Simulation summary

crystal; space group; functional; energy relative to the composition-weighted average of GaAl2N3 and BAl2N3 in their Imm2 forms [meV per atom]
GaBAl4N6; Cm; RPA@r2SCAN; 28.96